{"formula": "ScSn3Si4", "sg": "Pm-3m", "case": "-1.5% isotropic strain within the (001) plane", "xc": "PW91", "density of states within about 0.2 eV of the Fermi level [states/eV per atom]": 0.599}
{"formula": "AgIn", "sg": "P-6m2", "case": "+2% uniaxial strain along [11-20], other dimensions held", "xc": "SevenNet-0 (machine-learned potential)", "energy relative to the unstrained cell [meV/atom]": 1.343, "uniaxial stress, positive in tension [GPa]": 0.969}
{"formula": "WMoTe4", "sg": "P-6m2", "case": "+1.5% biaxial strain in the (0001) plane", "xc": "HSE06@PBE", "calculated band gap [eV]": 1.05}
{"formula": "YScN2", "sg": "C2/m", "case": "+2% biaxial strain in the (001) plane", "xc": "PET-MAD-S 1.6+D3(BJ) (machine-learned potential)", "energy relative to the unstrained cell [meV/atom]": 11.91, "mean in-plane stress, positive in tension [GPa]": 7.078}